DFT results

compound, space group, case, theory, remark, result
RuAl, "Pm-3m, cubic", Zn-for-Al substitution, PBEsol + defect scattering theory, not checked against measurements, residual resistivity per atomic percent in the dilute limit 1.74 μΩ cm per at.%
"Cl2/monoclinic HfO2(-111) adsorption system, bare surface", -, "coverage 0.76 per nm², reacted: split into Cl (on O) and Cl (on Hf), 1 Cl-Cl bond opened", RPBE-D3//r2SCAN+rVV10, not checked against measurements; other products may be lower, energy change on reactive adsorption of the gas-phase molecule (negative if exothermic) -0.98 eV
gas-phase dissociation MoCl(PMe3) → Mo(PMe3) + Cl, -, -, PBE0-D3(BJ)//ωB97X-D3(BJ), not checked against measurements; a ground state's spin is unsure, "bond strength (BDE, 0 K) 5.00 eV"
methylated a-SiO2 (SiOCH model) with 2.8 Si-CH3 and 1.4 OH per nm², -, "RuO4 adsorbed on a full inhibitor layer of acetic acid (bound by AcOH + OH* → C2H3O2* + H2O; 0.7 per nm²), 1.45 nm² cell", transition-state theory on optB88-vdW//r2SCAN+rVV10, not checked against measurements; one patch of a glass that a learned potential made; the slab may have a lower form; with estimated vibrations, "activation energy for molecular desorption from the Arrhenius equation at 250 °C 0.59 eV; log10[k_des,mol (s⁻¹)] at 150 °C 8.4; log10[k_des,mol (s⁻¹)] at 250 °C 9.8; log10[k_des,mol (s⁻¹)] at 350 °C 10.6"
amorphous form of InGaZnO4, -, "Ga atom (bonded to 5 O; 3.04 Å from the defect) at an O vacancy holding one H (charge -1; as H on metal; the missing O was bonded to 1 In, 1 Ga and 1 Zn; nearest metals In at 1.5 Å, Ga at 1.6 Å, Ga at 2.6 Å, Ga at 3.5 Å and Ga at 3.6 Å)", DFT (r2SCAN), "not checked against measurements; a learned potential made the glass; the structure isn't a minimum in HSE06; metals trap two of the electrons, and in HSE06 such forms are almost never as stable as charge +1; without the cell's charged background, about 0.2 eV higher per unit of positive charge; with the core hole its sign may differ", "initial-state contribution to the Ga 1s binding energy shift from the average over Ga atoms in the defect-free film -0.04 eV; Ga 1s binding energy shift in the initial-state approximation, relative to the same atom without the defect 0.04 eV"
dipolar dissociation (DD) channel e⁻ + MoHF4 → H⁻ + [MoF4]⁺ + e⁻ (gas phase), -, -, B2GP-PLYP-D3(BJ)//ωB97X-D3(BJ), not checked against measurements, 0 K thermochemical threshold energy 10.65 eV
gas-phase reaction AlCl3(NMe3) → AlCl3 + NMe3, -, -, a collision-limit estimate on PBE0-D3(BJ), not checked against measurements, upper limit of log10 k∞ (k∞ in s⁻¹) at 200 °C -1.1; upper limit of log10 k∞ (k∞ in s⁻¹) at 300 °C 2.4; upper limit of log10 k∞ (k∞ in s⁻¹) at 400 °C 4.8
ScAl7N8, Cm, "Ga on Al's site, an ordered alloy, on the 2a site with 4 N neighbours at a mean 1.91 Å", DFT (r2SCAN), this charge state isn't settled, distance between Ga and its nearest neighbor N in the +1 charge state 1.92 angstrom; displacement of Ga from the lattice site in charge state +1 0.06 angstrom
the gas-phase reaction SiMe3(OEt) → SiMe3(OH) + C2H4, -, -, PBE0-D3(BJ), not checked against measurements, "heat of reaction at 298 K (ΔH, negative if exothermic) 69.3 kJ mol⁻¹; entropy of reaction at 298 K and 1 bar 158 J/(mol K)"
Mn substituting for Rh at the coincidence interface of RhAl(110) with O-terminated α-quartz SiO2(0001), -, "one solute atom per 1.25 nm², matched at 10:6 surface cells, rotated by 0°, SiO2 strained by 0.9% and -1.1%", DFT (r2SCAN), "not checked against measurements; an idealized interface, with no sites tried inside the SiO2; the partner has distorted", "solute binding energy at the most stable site relative to a substitutional site in bulk RhAl, negative if bound -3.51 eV"
adsorbate-free Si(100) with buckled Si-Si dimers in a p(2×2) arrangement, -, "surface Si atom (bonded to 3 Si, and to C of the adsorbate; 0.2 Å below the adsorbate-free surface's top heavy atom) beside reacted AlMe3 (split into C2H6Al (on Si) and CH3 (on Si)), coverage 0.85 per nm²", r2SCAN ΔSCF on r2SCAN+rVV10 geometries, "its lab check passed, but had no case like this; other products may be lower", "Si 2p3/2 core-level binding energy (CLBE, from the surface's pre-adsorption vacuum level, aligned to one measured peak) 104.47 eV; ΔBE(Si 2p3/2) vs. the substrate peak 0.23 eV; initial-state contribution to the substrate-referenced silicon 2p3/2 binding-energy shift 0.02 eV; Si 2p3/2 final-state shift vs. the substrate line 0.21 eV"
4H-SiC, -, "Zn_i migration, path: the lowest for long-range travel within one plane, charge 0", DFT (r2SCAN), a rival form or path lies close; not checked against measurements, "lowest principal value of the elastic dipole difference, saddle point minus orientation-averaged ground state (positive = expansive) -5.0 eV; ΔP_2 (ΔP_1 ≤ ΔP_2 ≤ ΔP_3), principal values of the saddle-point elastic dipole minus the orientation-averaged ground-state dipole, positive = expansive -4.7 eV; highest principal value of the activation elastic dipole tensor (saddle point minus orientation-averaged ground state, positive for expansion) 9.3 eV"
polar Pca2₁ ZrO2 containing Lu on 6.25% of cation sites together with compensating O-site vacancies on 1.56% of O sites, -, "(111) film at -2% biaxial strain, one quasi-random Zr30Lu2O63 cell, single domain, axis 1 the long one and 3 along the polarization as counted from fluorite", r2SCAN+rVV10, -, electronic (clamped-ion) part of the piezoelectric coefficient e33 0.62 C/m²; relaxed-ion minus clamped-ion piezoelectric constant e33 -2.57 C/m²; C33 (clamped-ion) 439 GPa
gas-phase reaction SiMe2(NMe2)2 + NH3 → SiMe2(NH2)(NMe2) + HNMe2, -, -, transition-state theory on r2SCAN-D4//PBE0-D3(BJ), not checked against measurements; the barrier from the reactants' complex may be much higher, "log10(k_obs/s⁻¹) under pseudo-first-order conditions, 100 Pa co-reactant, 200 °C -12.3; log10(k_obs/s⁻¹) under pseudo-first-order conditions, 100 Pa co-reactant, 300 °C -9.8; log10(k_obs/s⁻¹) under pseudo-first-order conditions, 100 Pa co-reactant, 400 °C -8.0"
wurtzite GaN, -, "vacancy–As complex (V_Ga–As_N), charge -2, spin 1/2, about Cs symmetry, nucleus: Ga with 4 N at 1.87 to 1.98 Å, 3.09 Å from the atom with the most spin, mean of 3 alike", DD-PBE0 on HSE06 geometries, the isotropic part lacks core polarization, isotropic hyperfine parameter a(⁶⁹Ga) -17.9 MHz; anisotropic part (A∥ − a_iso)/2 of the ⁶⁹Ga hyperfine interaction 0.44 MHz
wurtzite GaN doped with 25% Lu on the cation sites, -, "stress-free, one quasi-random Ga36Lu12N48 cell, lowest unconstrained path found for polarization reversal in 48 formula units", DFT (r2SCAN), not checked against measurements, ΔE_sw (switching barrier) 83.1 meV per formula unit
alpha-Al2O3, R-3c, "Ga on Al's site, neutral", DFT (PBEsol), -, Ga-O bond length (3 nearest O atoms) 1.90 angstrom; Ga–O stretching force constant for the 3 nearest O neighbors 8.3 eV/Å²; d(Ga–O) for the 4th–6th nearest O atoms 2.06 angstrom; k_stretch(Ga–O) for the 4th–6th nearest O 1.9 eV/Å²
the gas-phase dissociative ionization e⁻ + CrOBr3 → CrOBr2⁺ + Br + 2 e⁻, -, -, CCSD(T)//ωB97X-D3(BJ), not checked against measurements; some of this molecule's thresholds have a large triples correction, 0 K thermochemical threshold energy 11.93 eV
the reaction BHOC(CH3)(CHC(CH3)(O))* → acac* + BH* on Ni(111), -, acac: acetylacetonate, r2SCAN+rVV10//rev-vdW-DF2, the same calculation in rev-vdW-DF2 missed its lab check, energy barrier for the surface reaction from the adsorbed initial state 1.17 eV
an adlayer of AlCl on Rh(111), -, 1.01 nm² cell, r2SCAN+rVV10//rev-vdW-DF2, not checked against measurements; the surface itself rearranges; the slab's lower magnetic state isn't used, "average E_ads at 11.9 adsorbates/nm², negative for exothermic adsorption -3.66 eV"
gas-phase abstraction Ir(EtCp)(chd) + CH3 → Ir(cyclo[C(CHCH3)CHCHCHCH])(chd) + CH4, -, "chd: 1,3-cyclohexadiene", transition-state theory with Eckart tunneling on ωB97M-V//ωB97X-D3(BJ), not checked against measurements, log10 of the per-collision reaction probability at 100 °C in the high-pressure limit -8.9; log10 of the per-collision reaction probability at 200 °C in the high-pressure limit -8.1; log10 of the per-collision reaction probability at 300 °C in the high-pressure limit -7.5; log10 of the per-collision reaction probability at 400 °C in the high-pressure limit -7.0
adsorbed Al(CH3) on Al/Sc-terminated Al3Sc(111), -, -, rev-vdW-DF2, -, shortest Al(adsorbate)–Al(surface) bond length 2.59 angstrom; d_Al–C of the adsorbed species 1.97 angstrom; d_C–H of the adsorbed species 1.10 angstrom
gaseous GeF2⁻, -, "doublet, anion of: difluorogermylene", ωB97X-D3(BJ), -, q_Hirshfeld(Ge) -0.26 e; charge on each fluorine atom by Hirshfeld partitioning -0.37 e; Ge Hirshfeld spin population 0.90; per-atom F Hirshfeld spin population 0.05
aqueous cleavage of the Si-Si bond of Si(OH)-Si across the dimer of a nine-atom cage cut from Si(100) and capped with H (a cluster model of silicon) by water, -, "3 further explicit waters, in pure water, direct path with no adduct", ωB97M-V/SMD//B3LYP-D4, this method missed its lab check; a lower path may exist, contribution of the gas-phase electronic energy to Δ‡G at T = 25 °C 46.9 kJ mol⁻¹; implicit solvation contribution to the free energy barrier at 25 °C -13.0 kJ mol⁻¹; contribution of the zero-point energy change to the free energy of activation at 25 °C -2.7 kJ mol⁻¹; thermal enthalpy contribution to ΔG‡ at 25 °C -1.0 kJ mol⁻¹; entropic barrier −TΔS‡ at 25 °C 47.6 kJ mol⁻¹
rutile TiO2 with 1 La for Ti and 1 Ta for Ti in 16 formula units, -, "lowest arrangement found, stress-free, space group P1, the ideal rutile cell's axes a ≤ b", r2SCAN+rVV10, not checked against measurements; the rutile cell is partly reconstructed; the rutile cell can't hold a distortion that may lower it; undoped rutile TiO2 comes out much too soft; includes local shifts around the defects, site-averaged Ti polar displacement δ_a 0.088 angstrom; b component of the average Ti polar displacement 0.055 angstrom; mean polar displacement Δ_Ti along c 0.017 angstrom
second transition state in the aqueous cleavage of the Si-O bond of Si(OH)3-OH by HF, -, "no further explicit waters, etchant at 1 mol/L, associative path; at this point: Si-O breaks", ωB97M-V/SMD//B3LYP-D4, -, Wiberg index of the scissile Si–O bond to the leaving group 0.23; IAO net charge q(Si) of the central atom 1.96 e; IAO charge q(O) of the leaving atom -0.71 e
"one Mo atom on a suspended 1H-MoS2 monolayer having a single upper-face S vacancy, with 6% biaxial tensile strain", -, -, r2SCAN+rVV10, this method missed its lab check, "E_b at the lowest-energy site, relative to the free atom (positive = bound) 4.67 eV; energy of the transition state for crossing the sheet, with the free atom as zero -3.54 eV; energy at the most stable site relative to bulk Mo 1.33 eV; E_f of the penetration transition state (μ_Mo = bulk Mo) 2.45 eV; energy at the most stable site relative to an adatom on the pristine sheet -2.61 eV; transition-state energy for passing through the sheet, relative to an adatom on the pristine sheet -1.48 eV"
gas-phase dissociative electron attachment e⁻ + WF6(PMe3) → WF5(PMe3) + F⁻, -, -, r2SCAN-D4//ωB97X-D3(BJ), not checked against measurements, 0 K thermochemical threshold energy 1.07 eV
Cl⁻ + RuBr3 dissociation channel of isolated RuClBr3⁻, -, -, ωB97M-V//ωB97X-D3(BJ), not checked against measurements; a ground state's spin is unsure, ΔE_diss(0 K) 2.98 eV
NiSi, "Pnma, orthorhombic", "substrate-free layer, 0.84 nm thick, parallel to the (001) plane, 12 atomic layers, both faces Si-terminated and cut 0.59 Å above the next Ni layer, with 5.9 O atoms/nm² adsorbed in an ordered layer on the top face", DFT (r2SCAN), -, adsorption height of O relative to the highest film atom 0.76 angstrom; shortest O–Si adsorbate–substrate distance 1.60 angstrom
gas-phase ion-pair formation e⁻ + Sn(iPr)(NMe2) → Sn(iPr)⁺ + NMe2⁻ + e⁻, -, -, PBE0-D3(BJ)//ωB97X-D3(BJ), not checked against measurements, 0 K thermochemical threshold energy 8.78 eV
gaseous Mo(CO)(N2), -, name: carbonyl(dinitrogen)molybdenum, binary-encounter-Bethe (BEB) theory on Hartree-Fock orbitals with an ωB97M-V threshold, not checked against measurements; Hartree-Fock's electronic state may differ from DFT's; a ground state's spin is unsure, electron collisional ionisation rate coefficient in a Maxwellian plasma with kT_e = 2 eV 1e-15 m³/s; electron collisional ionisation rate coefficient in a Maxwellian plasma with kT_e = 3 eV 4.9e-15 m³/s; electron collisional ionisation rate coefficient in a Maxwellian plasma with kT_e = 5 eV 2.1e-14 m³/s; electron collisional ionisation rate coefficient in a Maxwellian plasma with kT_e = 10 eV 8.7e-14 m³/s